At the DSH level, monoclinic CuWO3F2 (space group #11) shows a calculated maximum gap around the Fermi energy of 5.879 eV, a calculated HOMO-LUMO energy gap ΔE_HL of 5.879 eV and a max. atomic spin moment m_s of 0.900 Bohr magnetons.

According to DFT-PBEsol, orthorhombic Cr-Rh compound CrRh (space group #65) (remark: without LO-TO splitting) has a top zone-centre optical mode of 323 cm^-1.

At the DFT-PBEsol level, orthorhombic Sc3GaO (scandium gallium oxide) (space group #63) shows a formation energy of -1.60 eV atom⁻¹.

At the DFT-r2SCAN level, trigonal Nb2MoCN2 (space group #156) shows a DOS within ~0.4 eV of E_F of 0.203 states/eV per atom.

According to DFT-r2SCAN, tetragonal Mg-Ir-Zn compound MgIrZn2 (space group #139) has a DOS within ~0.4 eV of E_F of 0.331 states/eV per atom.

According to DFT-PBEsol, Ba2Ag4SbAs3 (space group P-4m2) has a DOS within ~0.4 eV of E_F of 0.300 states/eV per atom.

According to DFT-r2SCAN, tetragonal V6Ga2C (vanadium gallium carbide) (space group #139) has a DOS within ~0.2 eV of E_F of 0.790 states/eV per atom.

According to DFT-r2SCAN, a (1 1 0)-oriented tetragonal Rh-Pd compound Rh5Pd surface (space group #123) (film thickness 3.8 Å) has a mean nearest-neighbor separation of 2.571 Å, a slab thickness d between the centres of the outermost atoms of 1.963 Å and a minimum interatomic distance of 2.542 Å.

According to DFT-r2SCAN, Co substituting for Ni in Fe2PtNiN (space group P4/mmm) (1 in 6) has a ΔE_sub of 0.03 eV.

According to r2SCAN+D3(BJ), tellurium at the antimony position (next to 3 Ba and 6 K) in trigonal KBaSb (potassium barium antimonide) (space group #157) (1 of 18 replaced) has a calculated maximum gap around the Fermi energy of 1.007 eV and a calculated HOMO-LUMO energy gap ΔE_HL of 0.000 eV.

At the DFT-r2SCAN level, rhombohedral Ba3Ru2O8 (barium ruthenium oxide) (space group #166) shows a net magnetic moment μ of 0.15 Bohr magnetons per atom.

At the DFT-PBEsol level, a neutral hafnium vacancy (site 2 of 2) in rhombohedral ordered HfAs0.5P0.5 (space group #160) (supercell size: 52 atoms) shows a DOS within ~0.4 eV of E_F of 0.259 states/eV per atom.

At the DFT-HSE06 level, tetragonal Y2Co4GaGe3 (yttrium cobalt gallium germanide) (space group #115) shows a DOS within ~0.4 eV of E_F of 0.487 states/eV per atom.

At the DFT (LDA) level, silicon at the phosphorus position (site 4 of 6) in triclinic In6AlP6As (space group #1) (1 of 12 replaced) (remark: doubtful: it includes the strain energy of another functional's geometry) shows a ΔE_sub of 1.87 eV.

According to DFT-HSE06, W substituting for Sb (site 1 of 2) in Y6Bi2Sb3Te (space group P-1) (1 in 9) has a ΔE_sub of 7.55 eV.

At the DFT-HSE06 level, the neutral yttrium self-interstitial in tetragonal Y-Au-In compound Y2AuIn8 (space group #123) (supercell size: 33 atoms) shows a DOS within ~0.4 eV of E_F of 0.362 states/eV per atom.

According to DFT-HSE06, monoclinic Bi7SbP6Se2 (space group #8) has a formation energy of 0.07 eV atom⁻¹.

According to PET-OMat-S (machine-learned potential), a (10-10)-oriented trigonal Ir-Co compound IrCo surface (space group #164) (film thickness 4.6 Å) has a surface energy γ of 2.24 J/m^2.

At the r2SCAN+SOC level, the (10-10) surface of Zr3C2N (space group P-3m1) (5.7 Å film) shows a surface energy γ of 3.76 J/m^2.

According to DFT-r2SCAN, the (10-10) surface of Nb2RuCo3 (space group P63/mmc) (8.2 Å film) has a net magnetic moment μ of 0.76 Bohr magnetons per atom.

At the DFT-HSE06 level, the (11-20) surface of BaReF6 (space group R-3m) (3.7 Å film) shows a mean nearest-neighbor separation of 2.040 Å, a slab thickness d between the centres of the outermost atoms of 2.599 Å and a minimum interatomic distance of 1.956 Å.

At the DFT-r2SCAN level, oxygen at the carbon position in rhombohedral MgFe3C (magnesium iron carbide) (space group #166) (1 of 7 replaced) shows a DOS within ~0.4 eV of E_F of 0.777 states/eV per atom, a spin polarization near E_F of -60.26 %, a total spin magnetic moment of the cell of 48.71 Bohr magnetons and a max. atomic spin moment m_s of 2.552 Bohr magnetons.

At the r2SCAN+SOC level, hafnium at the tantalum position (next to 5 Pd and 9 Ta) in tetragonal Ta-Pd compound Ta5Pd2 (space group #139) (1 of 25 replaced) shows a DOS within ~0.4 eV of E_F of 0.837 states/eV per atom.

According to DFT-PBEsol, a (1 0 1)-oriented tetragonal V-Co-Al compound VCo4Al5 surface (space group #123) (film thickness 8.3 Å) has a work function Φ of 4.18 eV.